According to PBEsol on r²SCAN geometries, vacancy-mediated Li diffusion in molybdenum phosphide (space group #187) (Mo sublattice, paired with V_Mo, rich limits at the elemental references or the onset of spontaneous vacancy formation, other compounds not considered) (remark: the same calculation in r2SCAN missed its lab check; a structure wasn't relaxed in its final electronic state; a saddle isn't fully relaxed; diffusion in real samples may be far faster) has an activation energy of diffusion with equilibrium vacancies (Mo-rich) of 6.37 eV and an activation energy of diffusion with equilibrium vacancies (P-rich) of 4.84 eV.
At the RPBE on r²SCAN geometries level, vacancy-mediated Ti diffusion in rhodium aluminide (space group #221) (Rh sublattice, paired with V_Rh, rich limits at the elemental references or the onset of spontaneous vacancy formation, other compounds not considered) (remark: the same calculation in r2SCAN missed its lab check; an upper bound; diffusion in real samples may be far faster) shows an activation energy of diffusion with equilibrium vacancies (Rh-rich) of 4.72 eV and an activation energy of diffusion with equilibrium vacancies (Al-rich) of 3.13 eV.
At the PBEsol on r²SCAN geometries level, vacancy-mediated Re diffusion in tungsten disilicide (space group #139) (W sublattice, paired with V_W, rich limits at the elemental references or the onset of spontaneous vacancy formation, other compounds not considered) (remark: the same calculation in r2SCAN missed its lab check; may not be converged with the cell's size; a structure wasn't relaxed in its final electronic state; an upper bound; diffusion in real samples may be far faster) shows an activation energy of diffusion with equilibrium vacancies (W-rich) of 9.96 eV and an activation energy of diffusion with equilibrium vacancies (Si-rich) of 8.62 eV.
At the RPBE on r²SCAN geometries level, vacancy-mediated La diffusion in hafnium (space group #194) (substitutional on the Hf site, paired with V_Hf) (remark: the same calculation in r2SCAN missed its lab check on differences between solutes) shows an activation energy of diffusion with equilibrium vacancies of 2.89 eV and an activation energy of diffusion at a fixed vacancy concentration of 0.64 eV.